crystal & space group & case & theory & density of states within about 0.4 eV of the Fermi energy [states/eV per atom] \\
\hline
Rh$_3$Si & #140 & Al$_{\mathrm{Si}}$ center, sublattice concentration 1/8 & PBEsol & 0.873 \\
ordered Hf$_{0.5}$Ti$_{0.5}$Ga & #123 & Sc$_{\mathrm{Hf}}$ center, sublattice concentration 1/8 & HSE06 & 0.482 \\
Ti$_2$SiAs$_3$ & #115 & Hf$_{\mathrm{Ti}}$ center, sublattice concentration 1/8 & rev-vdW-DF2 & 0.338 \\
TiMo$_4$ & #166 & Ta$_{\mathrm{Ti}}$ center, sublattice concentration 1/7 & r²SCAN & 0.534 \\